Calculated properties

compound  space group  system  method  density of states within about 0.2 eV of the Fermi level [states/eV per atom]
TiWN2 (11-20)  P-6m2, no. 187  7.1 Å film  PBEsol  0.677